Relaxed structures from a DFT study of In on Ga's site at the perfect screw dislocation in GaP (F-43m)

They can include metastable forms and reference structures, such as a clean host or a free molecule. Learned potentials proposed many of the starting structures, and made any amorphous part.

The defect in the dipole's cell (Ga287InP288), relaxed in r2SCAN:
576
Lattice="20.4179 -18.8984 1.9269 19.8643 18.8984 -1.9277 0 0 15.4207" pbc="T T T"
Ga 28.944 9.838 -0.935
P 13.311 8.982 -0.715
P 26.703 9.102 -0.725
Ga 13.307 6.623 -0.646
Ga 15.535 9.785 -0.571
Ga 24.451 13.035 -0.57
P 17.797 5.887 -0.481
P 24.481 5.945 -0.539
Ga 20.018 6.695 -0.465
P 20.009 9.056 -0.505
Ga 22.233 9.864 -0.543
P 15.534 12.146 -0.536
P 22.225 12.227 -0.484
Ga 17.754 12.956 -0.451
Ga 17.825 3.529 -0.342
P 17.736 15.315 -0.307
Ga 19.947 16.136 -0.28
Ga 39.154 0.385 0.03
P 19.872 18.491 -0.024
Ga 5.565 0.46 0.099
Ga 28.856 0.517 0.243
Ga 13.575 -2.842 0.367
Ga 26.877 -2.705 0.421
P 5.476 2.806 0.371
Ga 34.586 3.468 0.415
P 32.364 2.629 0.575
Ga 7.701 3.556 0.608
Ga 11.348 -6.052 0.743
P 11.393 -3.734 0.662
P 7.701 5.926 0.709
P 29.22 -6.684 0.799
Ga 30.078 6.687 0.871
P 9.939 9.038 0.945
P 30.082 9.05 0.945
Ga 9.933 6.672 1.026
P 9.088 -6.699 1.074
Ga 31.449 -5.935 1.129
P 31.467 -3.561 1.135
Ga 27.826 3.682 1.242
P 27.823 6.01 1.169
Ga 12.18 9.784 1.165
Ga 25.589 9.885 1.243
P 12.238 2.679 1.293
P 14.44 5.855 1.325
P 25.59 12.252 1.312
Ga 16.665 6.655 1.423
Ga 23.365 6.727 1.397
P 16.658 9.017 1.374
P 23.36 9.089 1.369
Ga 18.882 9.824 1.423
Ga 14.406 12.933 1.376
P 4.556 -3.499 1.523
Ga 33.682 -2.814 1.512
Ga 6.768 -2.662 1.453
P 10.302 -0.552 1.502
P 25.626 2.799 1.52
Ga 14.454 3.493 1.468
P 21.142 5.918 1.47
P 18.872 12.184 1.472
Ga 21.093 12.994 1.467
P 18.949 2.74 1.621
Ga 21.163 3.557 1.606
P 21.062 15.352 1.62
P 33.509 -0.464 1.848
Ga 12.44 0.354 1.844
Ga 25.582 0.428 1.825
P 16.822 -0.435 1.947
P 23.402 -0.38 1.908
Ga 2.199 0.421 1.929
Ga 19.027 0.387 1.897
Ga 35.762 0.354 1.94
P 6.686 -0.324 2.006
P 19.225 -16.158 2.205
Ga 21.439 -15.34 2.219
P 21.326 -3.55 2.196
Ga 16.883 -2.792 2.187
Ga 23.537 -2.728 2.23
P 19.142 -6.719 2.347
Ga 21.363 -5.908 2.349
P 14.671 -3.605 2.313
P 35.728 2.705 2.296
Ga 4.362 3.586 2.31
P 21.413 -12.981 2.351
Ga 16.935 -12.252 2.396
Ga 23.635 -12.179 2.422
P 16.929 -9.888 2.446
P 23.627 -9.818 2.449
Ga 19.153 -9.08 2.396
Ga 14.681 -5.964 2.443
P 14.707 -13.06 2.492
P 25.842 -6.659 2.5
P 27.994 -3.521 2.456
Ga 10.196 -2.8 2.499
Ga 25.851 -9.016 2.576
P 8.825 2.886 2.621
Ga 31.219 3.499 2.635
Ga 12.457 -9.108 2.654
P 12.459 -6.752 2.668
Ga 28.076 -5.883 2.66
P 31.221 5.87 2.728
Ga 8.744 0.565 2.896
Ga 28.87 0.594 2.878
Ga 28.949 9.855 2.922
P 11.08 5.871 3.02
P 32.6 -6.755 3.075
Ga 7.963 -5.861 3.062
P 28.957 2.911 3.129
Ga 11.078 3.499 3.118
Ga 26.709 6.741 3.149
P 13.301 9.015 3.143
P 26.711 9.101 3.144
P 7.987 -3.484 3.221
In 30.314 -2.763 3.236
Ga 13.309 6.648 3.211
P 24.485 5.949 3.319
P 20.007 9.05 3.348
Ga 15.531 9.797 3.284
Ga 22.231 9.858 3.312
P 15.524 12.16 3.318
Ga 24.449 13.027 3.279
P 34.814 -3.605 3.435
Ga 24.503 3.589 3.438
P 17.79 5.876 3.373
Ga 20.013 6.688 3.388
P 22.224 12.219 3.368
Ga 17.747 12.965 3.406
Ga 3.409 -2.724 3.507
P 15.59 2.7 3.454
Ga 17.812 3.515 3.514
Ga 37.028 -2.792 3.558
P 22.289 2.777 3.551
P 17.72 15.326 3.551
Ga 19.934 16.143 3.579
P 26.817 -0.324 3.74
P 3.266 -0.378 3.838
P 20.148 -0.407 3.845
P 36.963 -0.435 3.805
Ga 15.629 0.355 3.816
Ga 22.339 0.421 3.818
P 19.847 18.498 3.844
P 13.382 -0.459 3.917
Ga 5.447 0.428 3.92
Ga 32.593 0.38 3.935
Ga 39.169 0.387 3.851
P 22.566 -16.123 4.123
P 18.005 -3.582 4.127
Ga 20.215 -2.762 4.098
Ga 18.088 -15.382 4.162
P 24.668 -3.503 4.225
Ga 13.523 -2.809 4.22
P 5.487 2.798 4.227
P 18.065 -13.02 4.303
Ga 20.288 -12.209 4.286
P 20.279 -9.846 4.326
P 22.494 -6.676 4.302
Ga 18.028 -5.941 4.269
Ga 26.875 -2.666 4.274
P 30.435 -0.425 4.347
Ga 34.606 3.509 4.287
P 24.76 -12.953 4.356
Ga 15.813 -9.108 4.39
Ga 22.505 -9.039 4.361
P 15.809 -6.749 4.355
Ga 24.719 -5.867 4.388
Ga 13.59 -12.266 4.464
Ga 26.985 -12.166 4.526
P 13.59 -9.909 4.532
P 26.985 -9.807 4.528
P 11.277 -3.509 4.497
P 32.394 2.704 4.464
Ga 7.69 3.673 4.503
Ga 11.299 -5.904 4.592
P 7.685 6.003 4.578
Ga 29.222 -9.054 4.745
P 29.23 -6.689 4.657
Ga 30.074 6.673 4.72
P 9.943 9.05 4.802
P 30.079 9.039 4.794
P 9.08 -6.674 4.936
Ga 9.938 6.685 4.879
Ga 31.5 -6.064 5.013
P 27.841 5.933 5.041
Ga 27.839 3.564 5.149
Ga 12.184 9.778 5.059
Ga 25.579 9.89 5.096
P 31.603 -3.756 5.183
P 12.225 2.63 5.177
P 14.434 5.837 5.176
P 16.657 9.013 5.223
P 23.355 9.085 5.225
P 25.575 12.248 5.17
Ga 14.41 12.925 5.25
Ga 6.787 -2.698 5.281
Ga 14.447 3.468 5.331
P 21.138 5.918 5.324
Ga 16.66 6.648 5.277
Ga 23.36 6.723 5.253
Ga 18.883 9.822 5.275
P 18.876 12.185 5.321
Ga 21.099 12.998 5.318
P 4.563 -3.513 5.37
Ga 33.757 -2.84 5.409
P 25.616 2.808 5.379
Ga 8.716 0.522 5.513
P 18.948 2.74 5.472
Ga 21.162 3.559 5.457
P 21.073 15.359 5.467
P 33.788 -0.481 5.726
P 16.818 -0.443 5.742
Ga 19.013 0.385 5.72
Ga 25.704 0.461 5.651
P 6.579 -0.373 5.793
P 23.486 -0.365 5.762
Ga 2.192 0.422 5.815
Ga 35.938 0.368 5.8
Ga 12.351 0.318 5.913
Ga 16.874 -2.796 6.027
P 19.226 -16.157 6.054
Ga 21.441 -15.342 6.068
P 14.664 -3.613 6.136
P 21.337 -3.539 6.062
Ga 23.548 -2.714 6.102
P 35.762 2.71 6.147
Ga 4.359 3.586 6.15
P 21.418 -12.981 6.204
P 19.149 -6.71 6.208
Ga 21.371 -5.9 6.209
Ga 16.946 -12.235 6.255
Ga 23.641 -12.174 6.277
P 16.936 -9.874 6.306
P 23.633 -9.813 6.303
Ga 19.16 -9.07 6.255
Ga 14.679 -5.972 6.283
P 28.097 -3.505 6.327
P 14.722 -13.031 6.359
Ga 25.862 -9.021 6.426
P 25.856 -6.657 6.351
P 8.821 2.761 6.411
Ga 12.453 -9.113 6.476
P 12.451 -6.753 6.463
Ga 28.088 -5.87 6.516
Ga 31.186 3.508 6.518
Ga 10.195 -2.894 6.567
P 30.441 -0.551 6.617
P 31.207 5.875 6.591
Ga 28.944 9.838 6.776
Ga 7.944 -5.874 6.93
Ga 30.345 -2.887 6.917
P 10.289 -0.57 6.908
Ga 11.039 3.498 6.947
P 11.067 5.865 6.869
P 32.604 -6.767 7
Ga 26.701 6.749 6.978
P 13.316 8.974 6.998
P 26.704 9.101 6.987
P 7.947 -3.511 7.108
P 28.965 2.769 7.054
Ga 13.309 6.617 7.065
Ga 15.538 9.782 7.14
Ga 24.452 13.035 7.14
P 17.797 5.887 7.228
P 24.482 5.944 7.172
Ga 20.019 6.695 7.245
P 20.01 9.056 7.204
Ga 22.234 9.864 7.167
P 15.539 12.143 7.176
P 22.226 12.227 7.225
P 34.837 -3.614 7.341
P 15.615 2.706 7.314
Ga 24.498 3.584 7.31
Ga 17.758 12.955 7.26
Ga 37.039 -2.793 7.44
Ga 3.424 -2.715 7.355
P 22.28 2.777 7.404
Ga 17.825 3.529 7.368
P 17.746 15.314 7.409
Ga 19.953 16.137 7.432
Ga 32.509 0.329 7.575
Ga 22.328 0.421 7.643
P 3.348 -0.366 7.696
P 20.12 -0.402 7.688
P 26.722 -0.368 7.664
P 36.968 -0.439 7.722
Ga 15.79 0.364 7.666
Ga 39.162 0.389 7.74
P 19.876 18.492 7.687
P 13.639 -0.487 7.753
Ga 5.565 0.46 7.809
P 22.56 -16.12 7.982
Ga 18.107 -15.367 8.019
P 17.987 -3.575 7.98
Ga 20.2 -2.757 7.95
Ga 28.853 0.537 7.978
Ga 20.297 -12.203 8.14
Ga 18.019 -5.935 8.124
P 24.703 -3.513 8.077
Ga 13.573 -2.843 8.076
P 5.476 2.807 8.081
Ga 34.593 3.476 8.127
P 18.077 -13.01 8.157
P 24.762 -12.95 8.214
P 20.287 -9.843 8.18
Ga 15.804 -9.102 8.247
Ga 22.511 -9.037 8.216
P 15.796 -6.74 8.212
P 22.501 -6.677 8.158
Ga 24.727 -5.872 8.242
Ga 26.929 -2.696 8.156
Ga 13.579 -12.25 8.324
P 32.372 2.641 8.29
Ga 7.701 3.556 8.318
Ga 26.982 -12.146 8.409
P 13.572 -9.882 8.389
P 26.987 -9.789 8.396
P 11.392 -3.734 8.372
P 7.702 5.927 8.419
P 29.225 -6.673 8.513
Ga 11.348 -6.053 8.453
Ga 29.229 -9.044 8.605
Ga 30.078 6.688 8.582
Ga 9.934 6.67 8.735
P 9.94 9.037 8.655
P 30.082 9.051 8.656
P 9.088 -6.699 8.785
Ga 31.445 -5.906 8.864
P 27.825 6.007 8.883
Ga 12.182 9.777 8.874
P 31.428 -3.509 8.971
P 12.238 2.677 9.003
Ga 27.831 3.677 8.962
P 14.442 5.85 9.035
Ga 25.589 9.885 8.954
P 25.59 12.252 9.022
Ga 16.666 6.653 9.134
Ga 23.364 6.728 9.107
P 16.661 9.014 9.084
P 23.36 9.09 9.079
Ga 18.884 9.822 9.133
Ga 14.409 12.929 9.087
P 4.557 -3.499 9.232
Ga 33.675 -2.808 9.244
Ga 6.768 -2.662 9.163
P 10.302 -0.553 9.212
P 25.628 2.798 9.232
Ga 14.455 3.489 9.179
P 21.142 5.919 9.18
P 18.875 12.182 9.182
Ga 21.095 12.993 9.177
P 18.948 2.741 9.331
Ga 21.163 3.558 9.316
P 21.068 15.352 9.331
Ga 25.584 0.426 9.538
P 33.535 -0.458 9.56
P 23.404 -0.38 9.618
Ga 2.201 0.422 9.64
Ga 12.44 0.353 9.554
Ga 19.026 0.388 9.606
Ga 35.779 0.36 9.65
P 16.821 -0.435 9.657
P 6.686 -0.324 9.716
P 19.229 -16.154 9.916
Ga 21.443 -15.335 9.929
P 21.332 -3.547 9.906
Ga 16.88 -2.791 9.897
Ga 23.547 -2.727 9.941
P 14.668 -3.605 10.023
P 35.733 2.708 10.008
Ga 4.363 3.587 10.02
P 21.418 -12.976 10.061
Ga 16.939 -12.248 10.106
Ga 23.64 -12.171 10.133
Ga 19.156 -9.077 10.106
P 19.145 -6.716 10.057
Ga 21.366 -5.906 10.059
P 14.711 -13.054 10.203
P 16.931 -9.885 10.156
P 23.637 -9.808 10.159
P 25.865 -6.638 10.213
Ga 14.68 -5.964 10.153
P 28.128 -3.48 10.219
Ga 10.196 -2.801 10.209
Ga 25.863 -9.001 10.287
P 8.825 2.885 10.331
Ga 31.218 3.499 10.348
Ga 12.457 -9.107 10.365
P 12.459 -6.752 10.378
Ga 28.106 -5.858 10.385
P 31.221 5.869 10.44
Ga 8.744 0.564 10.606
Ga 28.877 0.572 10.576
Ga 28.949 9.855 10.633
P 11.08 5.868 10.729
P 32.605 -6.764 10.784
Ga 7.964 -5.861 10.772
P 28.964 2.891 10.847
Ga 11.078 3.497 10.828
P 13.305 9.007 10.848
P 7.987 -3.484 10.932
Ga 30.337 -2.796 10.95
Ga 13.311 6.642 10.92
Ga 26.708 6.741 10.86
P 26.711 9.102 10.855
P 24.484 5.949 11.029
Ga 15.533 9.794 10.993
Ga 22.231 9.858 11.022
P 15.528 12.156 11.027
Ga 24.449 13.027 10.989
P 34.822 -3.609 11.147
Ga 24.503 3.589 11.148
P 17.79 5.875 11.084
Ga 20.013 6.688 11.099
P 20.007 9.049 11.059
P 22.225 12.219 11.079
Ga 17.75 12.962 11.115
Ga 3.413 -2.723 11.218
P 15.589 2.7 11.165
Ga 17.812 3.514 11.225
Ga 37.034 -2.793 11.271
P 22.288 2.777 11.261
P 17.728 15.323 11.258
Ga 19.939 16.142 11.288
P 3.267 -0.378 11.549
P 36.968 -0.436 11.517
P 26.82 -0.324 11.453
Ga 15.629 0.355 11.527
Ga 22.337 0.422 11.526
P 13.382 -0.459 11.628
P 20.146 -0.406 11.554
Ga 5.447 0.428 11.63
Ga 32.582 0.355 11.627
Ga 39.172 0.387 11.563
P 19.848 18.497 11.556
P 22.567 -16.122 11.834
P 18.002 -3.582 11.835
Ga 20.212 -2.762 11.803
Ga 18.091 -15.38 11.873
P 24.689 -3.5 11.927
Ga 13.522 -2.809 11.931
P 5.487 2.798 11.938
P 18.067 -13.018 12.013
Ga 20.29 -12.207 11.997
P 20.281 -9.845 12.035
P 22.497 -6.674 12.011
Ga 18.027 -5.941 11.978
Ga 26.903 -2.666 11.988
P 30.44 -0.548 11.959
Ga 34.596 3.494 11.997
P 24.76 -12.953 12.066
Ga 15.813 -9.109 12.1
Ga 22.507 -9.037 12.071
P 15.808 -6.75 12.065
Ga 24.723 -5.864 12.096
Ga 13.59 -12.267 12.175
Ga 26.985 -12.167 12.235
P 13.59 -9.91 12.243
P 26.984 -9.809 12.238
P 11.277 -3.509 12.208
P 32.379 2.681 12.173
Ga 7.69 3.672 12.213
Ga 11.298 -5.904 12.302
P 7.684 6.001 12.288
P 29.229 -6.702 12.371
Ga 30.072 6.672 12.431
Ga 29.221 -9.063 12.457
P 9.942 9.043 12.512
P 30.078 9.039 12.505
P 9.08 -6.674 12.647
Ga 9.938 6.681 12.59
Ga 31.492 -6.059 12.703
P 31.54 -3.74 12.766
P 27.84 5.93 12.75
Ga 12.184 9.775 12.756
Ga 25.578 9.891 12.807
P 12.225 2.63 12.888
Ga 27.839 3.559 12.857
P 14.434 5.837 12.888
P 16.657 9.012 12.935
P 23.355 9.085 12.935
P 25.575 12.248 12.881
Ga 6.788 -2.698 12.992
Ga 14.447 3.468 13.043
P 21.137 5.918 13.035
Ga 16.66 6.648 12.988
Ga 23.359 6.723 12.963
Ga 18.882 9.822 12.986
P 18.876 12.184 13.032
Ga 14.41 12.924 12.954
Ga 21.099 12.997 13.029
P 4.564 -3.513 13.081
Ga 33.72 -2.846 13.091
P 25.614 2.808 13.088
Ga 8.716 0.523 13.224
P 18.947 2.74 13.182
Ga 21.162 3.559 13.167
P 21.073 15.358 13.178
P 33.779 -0.49 13.425
Ga 19.012 0.385 13.43
Ga 25.7 0.462 13.359
P 6.579 -0.372 13.504
P 16.817 -0.443 13.453
P 23.483 -0.366 13.469
Ga 2.191 0.421 13.526
Ga 35.931 0.36 13.507
Ga 12.352 0.318 13.623
Ga 16.874 -2.796 13.736
P 19.227 -16.159 13.765
Ga 21.441 -15.343 13.779
P 14.663 -3.614 13.847
P 21.331 -3.542 13.764
Ga 23.541 -2.717 13.795
P 21.417 -12.983 13.914
P 19.146 -6.713 13.916
Ga 21.368 -5.902 13.916
P 35.757 2.702 13.857
Ga 4.358 3.584 13.86
Ga 16.941 -12.241 13.965
Ga 23.639 -12.177 13.987
P 16.933 -9.879 14.016
P 23.63 -9.817 14.013
Ga 19.157 -9.074 13.964
Ga 14.678 -5.972 13.993
P 28.076 -3.517 14.038
P 14.716 -13.042 14.069
Ga 25.859 -9.027 14.137
P 25.849 -6.664 14.061
P 8.821 2.762 14.122
Ga 12.452 -9.114 14.186
P 12.45 -6.754 14.174
Ga 28.08 -5.881 14.225
Ga 31.18 3.502 14.227
Ga 10.195 -2.894 14.278
P 30.427 -0.576 14.261
P 31.205 5.871 14.3
Ga 7.944 -5.874 14.64
Ga 30.332 -2.907 14.555
P 10.29 -0.57 14.619
P 11.066 5.865 14.581
P 32.605 -6.771 14.684
Ga 11.04 3.499 14.659
Ga 26.699 6.751 14.685
P 7.948 -3.511 14.819
P 28.961 2.761 14.763
P 34.828 -3.615 15.022
P 15.615 2.707 15.025
Ga 24.496 3.584 15.019
Ga 37.033 -2.796 15.136
Ga 3.424 -2.716 15.067
P 22.279 2.776 15.114
Ga 32.489 0.313 15.266
P 3.348 -0.366 15.408
P 20.119 -0.403 15.397
P 26.714 -0.371 15.371
P 36.958 -0.443 15.432
Ga 15.79 0.365 15.377
Ga 22.327 0.419 15.352
P 13.639 -0.486 15.465
P 22.559 -16.121 15.692
Ga 18.102 -15.372 15.728
P 17.988 -3.577 15.689
Ga 20.2 -2.759 15.657
Ga 20.293 -12.208 15.85
Ga 18.018 -5.937 15.833
P 24.666 -3.522 15.772
P 18.072 -13.015 15.867
P 24.76 -12.954 15.924
P 20.281 -9.848 15.89
Ga 22.505 -9.044 15.926
P 15.795 -6.742 15.922
P 22.491 -6.684 15.866
Ga 24.714 -5.881 15.947
Ga 13.576 -12.254 16.033
Ga 15.802 -9.104 15.957
Ga 26.98 -12.15 16.119
P 13.57 -9.886 16.099
P 26.983 -9.796 16.107
Ga 29.225 -9.052 16.314
